DFT results

According to r2SCAN, Ti$_{6}$Zn$_{7}$ in R$\bar{3}$m, rhombohedral has a formation enthalpy of -0.25 eV/atom.

According to r2SCAN, Sc$_{5}$GaAl$_{4}$ in P4/mmm, tetragonal has a formation enthalpy of -0.50 eV/atom.

At the r2SCAN+U level, NaCoScCl$_{6}$ in P$\bar{3}$1c, trigonal shows a formation enthalpy of -1.90 eV/atom.

According to r2SCAN, Ca2NiIr4P3 in P-4m2 has a formation enthalpy of -0.82 eV/atom.

At the r2SCAN level, La$_{6}$Ir$_{3}$As in P2$_{1}$/m, monoclinic shows a formation enthalpy of -0.92 eV/atom.

According to r2SCAN, Mg$_{14}$TiCu in Amm2, orthorhombic has a formation enthalpy of 0.06 eV/atom.

According to r2SCAN+rVV10, Rb$_{2}$UPo$_{3}$ in C2/m, monoclinic has a formation enthalpy of -0.96 eV/atom.

According to r2SCAN, V3FeGa2 in Cmmm has a formation enthalpy of -0.20 eV/atom.

At the r2SCAN level, MgMnB$_{4}$ in P6/mmm, hexagonal shows a formation enthalpy of -0.25 eV/atom.

According to r2SCAN, CoCu3Ga6 in P3m1 has a formation enthalpy of -0.13 eV/atom.

According to r2SCAN, TaFe$_{2}$ in Fd$\bar{3}$m, cubic has a formation enthalpy of -0.08 eV/atom. Experimentally, TaFe2 (P63/mmc) has a formation enthalpy of -57.8 kJ/mol.

At the r2SCAN level, Y$_{2}$Zn$_{3}$Ge$_{4}$ in Cmce, orthorhombic shows a formation enthalpy of -0.43 eV/atom.

According to r2SCAN, Sc$_{2}$Pt$_{5}$Si$_{3}$ in Cmc2$_{1}$, orthorhombic has a formation enthalpy of -1.05 eV/atom.

According to r2SCAN, SrRhPt in Imma, orthorhombic has a formation enthalpy of -0.66 eV/atom.

According to r2SCAN+rVV10, Na$_{3}$Nd$_{2}$TmTe$_{6}$ in C2/m, monoclinic has a formation enthalpy of -1.56 eV/atom.

At the r2SCAN level, LaAg$_{2}$F$_{11}$ in Ibam, orthorhombic shows a formation enthalpy of -1.87 eV/atom.

According to r2SCAN+rVV10, KPdP in P2$_{1}$/c, monoclinic has a formation enthalpy of -0.56 eV/atom.

According to r2SCAN, AgMgRuF$_{6}$ in P$\bar{3}$1c, trigonal has a formation enthalpy of -2.33 eV/atom.

According to r2SCAN, VCo$_{9}$Al$_{2}$ in P4/mmm, tetragonal has a formation enthalpy of -0.12 eV/atom.

According to r2SCAN+rVV10, HgSb4Se7 in P-3m1 has a formation enthalpy of -0.25 eV/atom.

At the r2SCAN level, Hf$_{2}$MnFe in Fm$\bar{3}$m, cubic shows a formation enthalpy of -0.05 eV/atom.

According to r2SCAN, La2B2C3 in C2/m has a formation enthalpy of -0.41 eV/atom.

At the r2SCAN level, CaYSi$_{3}$ in Cmcm, orthorhombic shows a formation enthalpy of -0.56 eV/atom.

According to r2SCAN, NbVPd14 in P4/mmm has a formation enthalpy of -0.23 eV/atom.

At the r2SCAN+rVV10 level, LiTlI$_{4}$ in I$\bar{4}$, tetragonal shows a formation enthalpy of -0.66 eV/atom.

According to r2SCAN, MoMnFe in Imma, orthorhombic has a formation enthalpy of 0.17 eV/atom.

According to r2SCAN, hexagonal Ce₃MnAlS₇ in P6₃ has a formation enthalpy of -2.00 eV/atom.

At the r2SCAN level, Ta6FeGa in Pm-3 shows a formation enthalpy of -0.07 eV/atom.

According to r2SCAN, Pt5Ge in P-1 has a formation enthalpy of -0.14 eV/atom.

At the r2SCAN+rVV10 level, Fe$_{2}$NbS$_{3}$ in P2$_{1}$/m, monoclinic shows a formation enthalpy of -0.70 eV/atom.

According to r2SCAN, Ca$_{3}$Ag$_{2}$Sn$_{4}$ in C2/m, monoclinic has a formation enthalpy of -0.53 eV/atom.

At the r2SCAN+rVV10 level, Rb$_{6}$HCl$_{5}$ in C2/m, monoclinic shows a formation enthalpy of -1.94 eV/atom.